Computed values

Calculations on one triplet O2 molecule in non-crystalline SiO2 of normal mass density from a bond-switching simulation with rev-vdW-DF2 on r2SCAN+rVV10 geometries (remark: the same calculation in r2SCAN+rVV10 missed its lab check on average over such films; the glass is a bond-switching model; the search can miss sites where the gas takes an electron or reacts) yield a permeation energy barrier ΔE_perm (top of the easiest pathway through the glass, with the free gas as zero), median value for 5 cells of 0.57 eV.
Calculations on one H2O molecule in PSG with a 1:8 P:Si atomic ratio (modeled as Si32P4O74) (in the ring of 9 Si, 2 P and 11 O forming one cell's limiting constriction, whose centre lies 1.54 Å from the nearest atom of the undistorted network, shortest contact 1.61 Å for H···O) with PBE0-D3(BJ) on r2SCAN+rVV10 geometries (remark: not checked against measurements; the glass is a bond-switching model) yield an E_a for permeation (highest transition state on the easiest route through the glass vs. the free gas) of 0.34 eV and a percolation barrier for diffusion through the glass, measured from the deepest site of 0.80 eV.
With r2SCAN+rVV10, we obtain for one N2 molecule in Si27C18O45H54 supercell representing low-k OSG (SiCOH) with 2 terminal methyls per 3 Si (single-cell bottleneck, center-to-nearest-atom distance 1.8 Å in the pristine glass, closest approach 2.45 Å between N and H) (remark: not checked against measurements; the glass is a bond-switching model; the gas only turns or shifts at the saddle; the top is approximate, as no saddle converged) an E_a for permeation (highest transition state on the easiest route through the glass vs. the free gas) of 0.15 eV, a percolation barrier for diffusion through the glass, measured from the deepest site of 0.39 eV and a ZPE-corrected minus uncorrected permeation barrier of 0.03 eV.
With PBE0-D3(BJ) on r2SCAN+rVV10 geometries, we obtain for one Kr atom in organosilicate glass (SiCOH) with one methyl group to three Si (modelled as Si30C10O55H30) (at one cell's bottleneck, in a ring of 12 Si and 12 O atoms, centred 1.58 Å from the nearest atom of the undisturbed glass, closest contact Kr to H 2.65 Å) (remark: not checked against measurements; the glass is a bond-switching model) an E_a for permeation (highest transition state on the easiest route through the glass vs. the free gas) of 0.71 eV and a percolation barrier for diffusion through the glass, measured from the deepest site of 1.03 eV.
With r2SCAN+rVV10, we obtain for one Kr atom in BPSG (Si28B6P4O75 model, Si:B:P = 14:3:2) (in the ring of 5 Si, 2 P and 7 O forming one cell's limiting constriction, whose centre lies 0.89 Å from the nearest atom of the undistorted network, shortest contact 2.79 Å for Kr···O) (remark: not checked against measurements; the glass is a bond-switching model; bonds of the glass change; counted from a lower form of the glass) an E_a for permeation (highest transition state on the easiest route through the glass vs. the free gas) of 1.10 eV, a percolation barrier for diffusion through the glass, measured from the deepest site of 1.33 eV and a ZPE-corrected minus uncorrected permeation barrier of 0.02 eV.
With r2SCAN on r2SCAN+rVV10 geometries, we obtain for one N2 molecule in non-crystalline silicon oxycarbide containing 9 atom % C but no H (simulation cell Si42C10O64) (in the ring of 9 Si and 9 O forming one cell's limiting constriction, whose centre lies 2.44 Å from the nearest atom of the undistorted network, shortest contact 2.56 Å for N···O) (remark: not checked against measurements; the glass is a bond-switching model; for the intact gas, which may also react with the glass) an E_a for permeation (highest transition state on the easiest route through the glass vs. the free gas) of 0.56 eV and a percolation barrier for diffusion through the glass, measured from the deepest site of 0.63 eV.
With PBE0-D3(BJ) on r2SCAN+rVV10 geometries, we obtain for one He atom in organosilicate glass (SiCOH) with 25% of the bridging O atoms replaced by CH2 (Si32C16O48H32 supercell) (in the ring of 7 Si, 1 C and 6 O forming one cell's limiting constriction, whose centre lies 2.03 Å from the nearest atom of the undistorted network, shortest contact 2.25 Å for He···O) (remark: not checked against measurements; the glass is a bond-switching model) an E_a for permeation (highest transition state on the easiest route through the glass vs. the free gas) of 0.32 eV and a percolation barrier for diffusion through the glass, measured from the deepest site of 0.37 eV.
With rev-vdW-DF2 on r2SCAN+rVV10 geometries, we obtain for one H2O molecule in a-SiO2 with OH:Si = 1:6 (Si36O75H6 cell) (in the ring of 7 Si and 7 O forming one cell's limiting constriction, whose centre lies 2.04 Å from the nearest atom of the undistorted network, shortest contact 1.97 Å for H···O) (remark: not checked against measurements; the glass is a bond-switching model) an E_a for permeation (highest transition state on the easiest route through the glass vs. the free gas) of 0.19 eV and a percolation barrier for diffusion through the glass, measured from the deepest site of 0.84 eV.
Calculations on one NO molecule in amorphous SiOCN network in which 11% of the atoms are hydrogen (simulation cell Si40O40N18C10H14) (at one cell's bottleneck, in a ring of 10 Si, 2 C, 2 N and 6 O atoms, centred 2.16 Å from the nearest atom of the undisturbed glass, closest contact N to O 2.30 Å) with r2SCAN on r2SCAN+rVV10 geometries (remark: not checked against measurements; the glass is a bond-switching model; the search can miss sites where the gas takes an electron or reacts) yield an E_a for permeation (highest transition state on the easiest route through the glass vs. the free gas) of 0.66 eV and a percolation barrier for diffusion through the glass, measured from the deepest site of 0.81 eV.
Calculations on one He atom in organosilicate glass (SiCOH) with CH3/Si = 1 (Si22C22O33H66 model) (single-cell bottleneck, center-to-nearest-atom distance 1.64 Å in the pristine glass, closest approach 2.29 Å between He and H) with r2SCAN on r2SCAN+rVV10 geometries (remark: not checked against measurements; the glass is a bond-switching model; the top is approximate, as no saddle converged) yield an E_a for permeation (highest transition state on the easiest route through the glass vs. the free gas) of 0.13 eV and a percolation barrier for diffusion through the glass, measured from the deepest site of 0.13 eV.
With PBE0-D3(BJ) on r2SCAN+rVV10 geometries, we obtain for one NH3 molecule in hydrogenated amorphous silicon carbonitride (a-SiCN:H, 39 at.% H, Si36N22C28H54 cell) (bottleneck of a single cell, ring of 12 Si + 5 C + 7 N, center 1.38 Å from nearest unperturbed host atom, min. contact H–H 1.83 Å) (remark: not checked against measurements; the glass is a bond-switching model; a lower path may be missing) an E_a for permeation (highest transition state on the easiest route through the glass vs. the free gas) of 1.11 eV and a percolation barrier for diffusion through the glass, measured from the deepest site of 1.72 eV.
Calculations on one Ar atom in GeS2 (amorphous) (single-cell bottleneck, center-to-nearest-atom distance 2.48 Å in the pristine glass, closest approach 3.02 Å between Ar and S) with r2SCAN on r2SCAN+rVV10 geometries (remark: not checked against measurements; a learned potential made the glass; the top is approximate, as no saddle converged) yield an E_a for permeation (highest transition state on the easiest route through the glass vs. the free gas) of 0.92 eV and a percolation barrier for diffusion through the glass, measured from the deepest site of 0.90 eV.
With r2SCAN+rVV10, we obtain for one N2 molecule in ZrO2 (amorphous) (in the ring of 4 Zr and 4 O forming one cell's limiting constriction, whose centre lies 1.52 Å from the nearest atom of the undistorted network, shortest contact 2.05 Å for N···O) (remark: not checked against measurements; a learned potential made the glass; for the intact gas, which may also react with the glass; a lower path may be missing) an E_a for permeation (highest transition state on the easiest route through the glass vs. the free gas) of 4.74 eV, a percolation barrier for diffusion through the glass, measured from the deepest site of 3.56 eV and a ZPE-corrected minus uncorrected permeation barrier of 0.09 eV.
With rev-vdW-DF2 on r2SCAN+rVV10 geometries, we obtain for one HF molecule in amorphous carbon hydrogenated to 36 at.% H (model composition C96H54) (in the bottleneck ring (26 C) of one supercell, centered 1.44 Å from the nearest atom of the undistorted network, nearest contact 1.64 Å (H–C)) (remark: not checked against measurements; the glass is a bond-switching model) an E_a for permeation (highest transition state on the easiest route through the glass vs. the free gas) of 0.97 eV and a percolation barrier for diffusion through the glass, measured from the deepest site of 1.35 eV.
With r2SCAN on r2SCAN+rVV10 geometries, we obtain for one H2O molecule in amorphous Si:H at 10 at.% H concentration (cell composition H12Si108) (remark: not checked against measurements; a learned potential made the glass; for the intact gas, which may also react with the glass; in some cells the gas is partly an ion, which semilocal DFT favours, or a lower path may be missing, or what the saddle joins is unconfirmed, or one of the path's saddles is unconfirmed, so the barrier may be too low) a permeation energy barrier ΔE_perm (top of the easiest pathway through the glass, with the free gas as zero), median value for 5 cells of 2.83 eV and a median migration energy E_m of 5 model cells (deepest site to the peak of the lowest-barrier path across the glass) of 3.13 eV.
Calculations on one HF molecule in hydrogenated amorphous silicon carbonitride (a-SiCN:H, 21 at.% H, Si46N32C26H28 cell) (single-cell bottleneck, center-to-nearest-atom distance 1.75 Å in the pristine glass, closest approach 1.82 Å between F and H) with rev-vdW-DF2 on r2SCAN+rVV10 geometries (remark: not checked against measurements; the glass is a bond-switching model; for the intact gas, which may also react with the glass; the gas reacts beyond the saddle; one of the path's saddles is unconfirmed, so the barrier may be too low) yield an E_a for permeation (highest transition state on the easiest route through the glass vs. the free gas) of 0.50 eV and a percolation barrier for diffusion through the glass, measured from the deepest site of 1.23 eV.
Calculations on one triplet O2 molecule in HfSiO4 (amorphous) (at the bottleneck of one cell, ring of 3 Hf, 4 Si and 7 O atoms, centered 1.88 Å from the nearest atom of the unperturbed glass, shortest contact O–O 2.37 Å) with r2SCAN+rVV10 (remark: not checked against measurements; a learned potential made the glass; bonds of the glass change; the search can miss sites where the gas takes an electron or reacts; the energy may include a settling of the glass) yield an E_a for permeation (highest transition state on the easiest route through the glass vs. the free gas) of 1.40 eV, a percolation barrier for diffusion through the glass, measured from the deepest site of 1.56 eV and a ZPE-corrected minus uncorrected permeation barrier of 0.05 eV.
With r2SCAN+rVV10, we obtain for one HCl molecule in fluorinated silicate glass (SiOF) containing 7 at.% F (Si36F8O68 cell) (in the ring of 8 Si and 8 O forming one cell's limiting constriction, whose centre lies 2.35 Å from the nearest atom of the undistorted network, shortest contact 1.61 Å for H···O) (remark: not checked against measurements; the glass is a bond-switching model) an E_a for permeation (highest transition state on the easiest route through the glass vs. the free gas) of 0.42 eV, a percolation barrier for diffusion through the glass, measured from the deepest site of 0.85 eV and a ZPE-corrected minus uncorrected permeation barrier of 0.06 eV.
With rev-vdW-DF2 on r2SCAN+rVV10 geometries, we obtain for one Kr atom in AlN (amorphous) (passing through the bottleneck of one cell (ring of 6 Al and 6 N), centred 1.61 Å from the nearest atom of the undeformed glass, tightest contact Kr to Al at 2.47 Å) (remark: not checked against measurements; a learned potential made the glass; bonds of the glass change; a lower path may be missing) an E_a for permeation (highest transition state on the easiest route through the glass vs. the free gas) of 9.20 eV and a percolation barrier for diffusion through the glass, measured from the deepest site of 6.09 eV.
With r2SCAN on r2SCAN+rVV10 geometries, we obtain for one NO molecule in amorphous hydrogenated silicon carbide (a-SiC:H) containing 42 at.% hydrogen (Si40C44H60 model) (single-cell bottleneck, center-to-nearest-atom distance 1.58 Å in the pristine glass, closest approach 1.41 Å between N and H) (remark: not checked against measurements; the glass is a bond-switching model; the search can miss sites where the gas takes an electron or reacts; for the intact gas, which may also react with the glass; what the saddle joins is unconfirmed; the gas is partly an ion, which semilocal DFT favours; the top is approximate, as no saddle converged) an E_a for permeation (highest transition state on the easiest route through the glass vs. the free gas) of 0.77 eV and a percolation barrier for diffusion through the glass, measured from the deepest site of 0.84 eV.
Calculations on one CO molecule in Si4O5N2 (amorphous) (at the bottleneck of one cell, ring of 6 Si, 3 N and 3 O atoms, centered 2.05 Å from the nearest atom of the unperturbed glass, shortest contact O–O 2.47 Å) with PBE0-D3(BJ) on r2SCAN+rVV10 geometries (remark: not checked against measurements; a learned potential made the glass; for the intact gas, which may also react with the glass) yield an E_a for permeation (highest transition state on the easiest route through the glass vs. the free gas) of 1.29 eV and a percolation barrier for diffusion through the glass, measured from the deepest site of 1.62 eV.